With r2SCAN+D3(BJ), we obtain for Au2ScGaS4 (P-3m1, no. 164) an elastic-constant Debye temperature T_D of 228.1 K. Calculations on CdZnS2 (P3m1, no. 156) ((11-20)-plane biaxial strain: +4.5%) with PBEsol+D3 yield a hole eff. mass (directional harmonic avg.) of 0.382 m₀. Calculations on NbWTe4 (P-6m2, no. 187) with revTPSS yield a density of states within about 0.2 eV of the Fermi energy of 0.540 states/eV per atom. Calculations on WFe2B4 (Immm) with GGA-PBE yield a density of states within about 0.2 eV of the Fermi energy of 0.491 states/eV per atom, a spin polarization P close to the Fermi level of -55.25 % and a largest atomic spin magnetic moment of 0.655 Bohr magnetons. With GGA-PBEsol, we obtain for MnFePtNi (Cmmm, no. 65) (remark: doubtful) an a-axis lattice constant of 7.196 Å. Calculations on Zn2SSe (P-4m2, no. 115) ((110)-plane biaxial strain: -0.75%) with HSE06@PBE yield a calculated direct gap E_g,dir of 2.519 eV. With DFT-LDA, we obtain for Al3V3N8 (P-6, no. 174) ([1-100], [0001] shear strain component = +2.25%) an average nearest-neighbor distance ⟨d_NN⟩ of 1.766 Å, a shortest N–neighbor distance in the first coordination shell of 1.720 Å and a maximum distance from N to its first-shell neighbors of 1.911 Å. Calculations on In4PAs3 (Pmm2) (-2.4% biaxial strain in the (001) plane) with GGA-PBEsol yield an atomic volume of 26.9 A^3/atom. With GGA-PBE, we obtain for Sc7AlN8 (C2/m, no. 12) a theoretical density of 4.229 g/cm^3, an average nearest-neighbor distance ⟨d_NN⟩ of 2.205 Å, an a-axis lattice constant of 10.46 Å, a b-axis length of 3.158 Å, a lattice constant c of 10.95 Å and an angle between the a and c axes of the conventional cell of 99.87 deg. Calculations on TiNbRu4Al2 (R-3m, no. 166) with GGA-PBE yield an E_form of -0.70 eV/atom. With GGA-PBE, we obtain for Ga2S2Se (Imm2, no. 44) ((100)-plane biaxial strain: +2.4%) (remark: without LO-TO splitting) a highest optical phonon frequency at Γ of 325 1/cm. Calculations on MnCu5 (P2/m, no. 10) (uniaxially strained by +2.25% along [001]) with GGA-PBE yield a density of states within about 0.2 eV of the Fermi energy of 0.455 states/eV per atom, a spin polarization P close to the Fermi level of -31.22 %, a largest atomic spin magnetic moment of 3.381 Bohr magnetons, a strain energy per atom of 3.332 meV per atom and a uniaxial tensile stress (negative in compression) of 4.119 GPa. With GGA-PBE, we obtain for SnC3O8 (C2, no. 5) a hole eff. mass (directional harmonic avg.) of 3.095 m₀. With MACE-MPA-0 (machine-learned potential), we obtain for CaGe2 (Cmmm) an energy difference ΔE with respect to the P63mc phase of 83.49 meV per atom. Calculations on tin sesquioxide (P21/c, no. 14) with r²SCAN yield an atomic volume of 14.1 A^3/atom. With PET-OMat-S (machine-learned potential), we obtain for Ti2P3I3 (Pm, no. 6) (remark: doubtful: it includes the strain energy of another functional's geometry) an E_form of -0.45 eV/atom.